Computed values

According to r²SCAN+rVV10 with HSE06 band edges, interstitial boron (B_{i}) in GaAlSb2 (P-4m2) (ordered phase of the alloy) (remark: a lower state may be missing; the guest may have taken a host atom's site; a further charge may be stable) has a most positive stable charge of 1 e.

According to r²SCAN+rVV10//rev-vdW-DF2, Al(N(CH3)2)3 adsorbed on Al/Sc-terminated Al3Sc(111) precovered with 5.4 I per nm² (in-plane cell area 2.03 nm²) (remark: a rough estimate, and no saddle) has an energy required to push the molecule through the adsorbed layer, relative to the gas of 0.24 eV.

At the RPBE on r²SCAN geometries level, tin diffusion via vacancies in dinickel silicide (Ni2Si) (Pnma) (at a Ni lattice site with a paired Ni vacancy, cell axes ordered b < a < c) (remark: the same calculation in r2SCAN missed its lab check; an upper bound) shows an extrinsic diffusion activation energy (fixed vacancy concentration) of 0.72 eV.

According to RPBE, cobalt (Co) (Fm-3m) (under (111)[11-2] shear, all other stress components relaxed) has a shear stress based on instantaneous area at a shear strain γ of 1.4% of 0.96 GPa, a shear stress based on instantaneous area at a shear strain γ of 3.5% of 2.19 GPa and a shear stress based on instantaneous area at a shear strain γ of 7% of 3.47 GPa.

According to RPBE on rescaled rev-vdW-DF2 geometries, Mg in place of one N atom 2.4 Å below the N-terminated ε-TaN(10-11) surface (Mg relaxes off the site) (remark: the same calculation in rev-vdW-DF2 missed its lab check on pure metals; metastable, as the impurity lies over 1 eV lower away from the site; reference state: metastable, as a structure with a displaced host atom lies over 1 eV lower) has an energy change on moving the impurity to this site from an equivalent site 4.8 Å below the surface of -1.69 eV.

At the r2SCAN level, an O atom (bonded to 2 Ga and 1 Zn; 2.02 Å from the defect) at interstitial H (charge -1; as a hydroxyl; nearest metals Ga at 2.4 Å, Ga at 2.5 Å, Ga at 2.5 Å, Ga at 2.7 Å and Ga at 2.9 Å) in amorphous Ga-Zn oxide (Ga:Zn = 5:1) (remark: not checked against measurements; a learned potential made the glass; metals trap two of the electrons; includes a lasting rearrangement of the glass; without the cell's charged background, about 0.2 eV higher per unit of positive charge; with the core hole its sign may differ) shows an initial-state ΔBE(O 1s) vs. the O mean in the defect-free film of 0.41 eV and an initial-state chemical shift of the O 1s XPS binding energy from the same atom's defect-free value of 0.12 eV.

At the HISS level, a carbon–vacancy defect pair (CAs–VAs) in gallium arsenide (GaAs) (total magnetic moment 0 μB for q = +2 and 1 μB for q = +1) (remark: one charge is never the lowest (negative U)) shows an offset ΔQ of the potential energy curve minima for charge states +2 and +1 of 5.23 amu^½ Å and a largest atomic displacement between the +2 and +1 charge states of 0.54 Å.

According to HSE06, Pd on Al's site in alpha-Al2O3 (R-3c) (charge -2, spin 1/2, about C1 symmetry, nucleus: O with 3 Al at 1.78 to 1.89 Å and 1 Pd at 2.07 Å, 2.07 Å from the atom with the most spin) has a ¹⁷O Fermi contact term of -40.5 MHz, an A_dip(¹⁷O) (A∥ = A_iso + 2A_dip) of -11.7 MHz, a ¹⁷O quadrupole coupling constant of 1.58 MHz, an EFG asymmetry (Vxx − Vyy)/Vzz of 0.68, a net spin within the atom's Voronoi cell of 0.065 electrons and a spin-up minus spin-down s occupation in the atom's PAW sphere of 0.005 electrons.

According to r2SCAN, a Ga atom (bonded to 4 O; 3.72 Å from the defect) at interstitial H (charge -1; as a hydroxyl; nearest metals Ga at 2.4 Å, Ga at 2.4 Å, Ga at 2.9 Å, Ga at 3.3 Å and Ga at 3.4 Å) in Ga2O3 in the amorphous state (remark: not checked against measurements; a learned potential made the glass; metals trap two of the electrons; includes a lasting rearrangement of the glass; without the cell's charged background, about 0.2 eV higher per unit of positive charge; with the core hole its sign may differ) has an initial-state ΔBE(Ga 1s) vs. the Ga mean in the defect-free film of -0.23 eV and an initial-state chemical shift of the Ga 1s XPS binding energy from the same atom's defect-free value of -0.44 eV.

According to r2SCAN, an O atom (bonded to 3 In; 3.34 Å from the defect) at an O vacancy holding one H (charge -1; as H on metal; the missing O was bonded to 2 In and 1 Ga; nearest metals Ga at 1.9 Å, In at 2.3 Å, In at 2.5 Å, In at 3.6 Å and Ga at 3.7 Å) in a-InGaO (In:Ga = 1:1) (remark: such values missed their lab check; a learned potential made the glass; it may ionize in a larger cell; metals trap two of the electrons, and in HSE06 such forms are almost never as stable as charge +1) has a ¹⁷O QCC (C_Q) of 5.78 MHz and an electric-field-gradient (EFG) asymmetry η of 0.47.

At the ωB97M-V/SMD//B3LYP-D4 level, the aqueous cleavage of the Si-N bond of Si(OSiH3)(NH2)2-NHSiH3 (a cluster model of silicon oxynitride) by HF with HCl (3 further explicit waters, etchant at 1 mol/L, its parts already together, associative path) (remark: this method missed its lab check) shows a reactant complex (RC) electronic energy relative to infinitely separated reactants of -98.5 kJ mol⁻¹, an electronic energy of the first saddle point (Si–F bond making with 4 H transfers) relative to the separated-reactant asymptote of -94.0 kJ mol⁻¹, an electronic energy of INT1 (adduct) relative to the isolated reactants of -185.6 kJ mol⁻¹, a TS2 electronic energy referenced to the free reactants (Si-O bond-forming step) of -153.9 kJ mol⁻¹, an electronic energy of the second reaction intermediate (adduct) measured from the reactants at infinite separation of -193.3 kJ mol⁻¹ and an E(TS3) − E(separated reactants) for the step with 3 H transfers of -161.3 kJ mol⁻¹.

At the RPBE//rev-vdW-DF2 level, dissociation of adsorbed HF into adsorbed F and H on Al-terminated RuAl(100) precovered with 14.9 F per nm² (in-plane cell area 1.07 nm²) (remark: the surface itself rearranges; the layer rearranges into a higher form than its reference, and a lower one may exist) shows an activation barrier relative to the adsorbed reactant of 1.25 eV, a reverse activation barrier from the separately adsorbed products of 1.55 eV and an ETS − E(gas-phase reactant) of 1.07 eV.